We ran PBEsol+D3 on Cs2AuH5 (I4mm) (remark: without LO-TO splitting) and found that its ω_max(Γ) is 2038 1/cm.

When ZnGa2SiAs4 (I-42m) is calculated with r2SCAN+D4, the average volume per atom is 21.8 Å^3/atom.

When ScPtCoIn (F4̄3m) is calculated with DFT-PBEsol, the mean density of states in a window of roughly ±0.2 eV centred on E_F is 0.344 states/eV per atom, the mean carrier speed at the Fermi energy is 5.341 10⁵ m/s, the spin polarization around the Fermi energy is 39.73 %, the VRH shear modulus G is 60.21 GPa, the VRH Young's modulus is 159.3 GPa and the C11 is 195.7 GPa.

We ran DD-RSH-CAM on magnesium germanium arsenide (I4̄2d) and found that its computed band gap is 1.52 eV.

When La₂AsSb (P4/mmm) is calculated with DFT (LDA), the frequency of the lowest Γ-point optical mode (negative values denote imaginary frequencies) is 69.08 1/cm.

We ran DFT-PBEsol on Ag₂ZnSiS₂Se₂ (Fmm2) and found that its polycrystalline shear wave velocity is 1.996 km/s and its Debye temperature from elastic wave velocities is 239.6 K.

When AgB (R-3m) is calculated with DFT-r2SCAN, the average volume per atom is 12.3 Å^3/atom.

When IrNiCu₂ (P4mm) is calculated with PBEsol+DMFT, the largest local d moment surviving at long times in the paramagnet is 0.157 μB, the largest instantaneous d-shell magnetic moment is 1.037 μB and the quasiparticle mass enhancement 1/Z is 1.216.